First-principles data

Q: What does rev-vdW-DF2 give for the band of the O-H stretch of hydrogen-bonded OH bonded to two Hf (the lower in wavenumber of 2 such; one mode per cell) at the reacting site after the step N-H* + HfCl4 → N-HfCl3* + HCl on amine-functionalized monoclinic HfO₂(001) (3.8 bridging NH₂ per nm², 3.8 bridging OH per nm²) (in-plane cell area of 1.1 nm²) (remark: not checked against measurements; the product may have lower forms)?
A: The surface-normal component of the infrared intensity per cell is 1.2 km/mol.

Q: What does r²SCAN+rVV10 give for the band of the C-C stretch of CH bonded to two C and Hf (the higher in wavenumber of 2 such; 2 modes per cell) at the reacting site before the step O-Hf(C5H5)(OH)2* + H2O → O-Hf(OH)3* + CpH (earlier: HfCp(NMe2)3 binds at O-H and loses NMe2 as HNMe2, then H2O replaces the grafted group's NMe2 with OH, releasing HNMe2 (twice)) on OH-terminated α-cristobalite SiO₂(101) with 4.9 single Si-OH groups per nm² (in-plane cell area of 1.6 nm²)?
A: The bond length averaged over the stretching bonds is 1.417 Å and the longitudinal interatomic force constant (Cartesian IFC) of the bond is 28.8 eV/Å².